DFT results

We ran PBEsol on intermetallic TaNbIr6 [P-6m2] (+4.5% biaxial strain in the (0001) plane) and found that its N(E) within ~0.2 eV of E_F is 0.458 states/eV per atom, its E_strained − E_unstrained is 115.0 meV atom⁻¹ and its mean in-plane normal stress in the tension-positive convention is 24.99 GPa.

When the chromium iridium telluride CrIrTe [Cmcm] (at 4 GPa) is calculated with HSE06+D3(BJ), the N(E) within ~0.2 eV of E_F is 0.248 states/eV per atom, the VRH shear modulus G is 90.19 GPa, the isotropic Young's modulus in the Voigt–Reuss–Hill (VRH) scheme is 216.5 GPa and the Poisson's ratio (Hill) is 0.200.

When intermetallic TaNb4Ru5 [P2/m] (+1.6% uniaxial strain along [001]) is calculated with r2SCAN, the N(E) within ~0.2 eV of E_F is 0.614 states/eV per atom and the longitudinal stress in uniaxial tension (+) or compression (−) is 3.705 GPa.

We ran HSEsol on Ti8Cr [I4/mmm] and found that its N(E) within ~0.2 eV of E_F is 1.175 states/eV per atom.

When intermetallic La4RuNi3 [Pmm2] (on the lattice of La4RuAu3) is calculated with HSE06, the N(E) within ~0.2 eV of E_F is 0.636 states/eV per atom.

When AgInSn [F-43m] is calculated with LAK, the N(E) within ~0.2 eV of E_F is 0.412 states/eV per atom and the average v_F is 11.71 10⁵ m/s.

We ran HSE06 on intermetallic Ta4RhIn [I422] and found that its N(E) within ~0.2 eV of E_F is 0.717 states/eV per atom.

When CuSiS2Se [C2/m] is calculated with LDA, the N(E) within ~0.2 eV of E_F is 0.572 states/eV per atom.